When the (10-11) hexagonal Sr2Zn2Sb2O surface [P6_3/mmc] (terminated by a half layer of SrZn2, with O beneath) is calculated with r2SCAN meta-GGA, the displacement of surface strontium atoms away from the middle of the slab is -0.31 angstrom and the displacement of surface zinc atoms away from the middle of the slab is -0.45 angstrom. We ran r2SCAN meta-GGA on a random alloy of Pd2Si0.762As0.238 [P-62m] and found that its formation enthalpy is -0.6 eV per atom. We ran r2SCAN meta-GGA on the (001) tetragonal Ti2Ni2GaSb surface [I-42d] (terminated by a half layer of Ni, with Ti beneath, from the bulk band edges) and found that its electron affinity (EA) is 3.9 eV. We ran r2SCAN meta-GGA on a neutral vacant Ge site in orthorhombic YCoGe [Pnma] (germanium-rich environment) and found that its energy of formation is 3.6 eV. We ran r²SCAN with HSE06 band edges on a F dopant on an O site in monoclinic Bi3InMo2O12 [C2/c] (8f site at (0.05, 0.29, 0.53), most favorable growth conditions for the defect) (remark: further charges may be stable) and found that its formation energy E_f of the defect with charge +1 for a Fermi level at the top of the valence band is -2.44 eV, its formation energy E_f of the defect with charge 0 for a Fermi level at the top of the valence band is 0.50 eV and its formation energy E_f of the defect with charge -1 for a Fermi level at the top of the valence band is 4.85 eV. We ran HSE06 hybrid DFT on the (112) surface of CaSeO4 [I41/a] (ending in O over O, O and O, from the bulk band edges) and found that its ionization energy is 9.2 eV. We ran r²SCAN+rVV10 on a learned potential's paths on As diffusion via vacancies in monoclinic Sr3Al2As4 [C2/c] (ion charge: -3, path: the easiest) and found that its activation energy for migration is 0.89 eV. We ran HSE06 hybrid DFT on the (101) Ruddlesden-Popper SrLa2Al2O7 surface (AlO-terminated, with O beneath, from the bulk band edges) and found that its ionization energy is 6.7 eV. When the (100) orthorhombic MgCd2Se2S surface [Cmc2_1] (CdSe-terminated, with MgS beneath, from the bulk band edges) is calculated with r²SCAN+rVV10, the electron affinity (EA) is 4.5 eV. We ran r²SCAN+U on the (001) monoclinic Fe2(SeO4)3 surface [P2_1/c] (O-terminated, with O and 2 O beneath) and found that its on-site magnetic moment μ of the outermost Fe atoms is 3.90 μB. When a Si dopant on an Al site in wurtzite AlAs [P6_3mc] is calculated with r²SCAN with HSE06 band edges, the number of unpaired electrons in the +1 charge state is 0.00, the number of unpaired electrons in the 0 charge state is 1 and the number of unpaired electrons in the -1 charge state is 0.00. When a vacant Cu site in tetragonal ordered CuGa0.5Al0.5Te2 [I-4] (crystallographic site 2c, frac. coords. [0, 0.5, 0.25]) is calculated with HSE06 hybrid DFT, the acceptor ionization energy (0/-) is 0.04 eV and the acceptor level (0/-) below E_c is 1.55 eV. When Ta vacancy in NaTa3O8 [Ibam] (site 8j at 0.24 0.26 0, in the growth that favours it most) is calculated with r²SCAN with HSE06 band edges (remark: further charges may be stable), the formation energy ΔE_f with the Fermi level at the center of the bandgap is 6.22 eV. We ran r²SCAN+rVV10 on the (001) monoclinic CuCrP2Se6 surface [C2] (terminated by 3 Se, with P beneath, from the bulk band edges) and found that its ionization energy is 5.1 eV. We ran r2SCAN meta-GGA on the (001) monoclinic AgAsSe surface [P2_1] (Ag-terminated, with Se beneath) and found that its surface energy σ is 0.2 J/m^2. We ran HSE06 hybrid DFT on a F dopant on an O site in orthorhombic Mg2OSe [Pmmn] and found that its donor level (+/0) above E_v is 3.55 eV and its donor ionization energy (+/0) is 0.02 eV.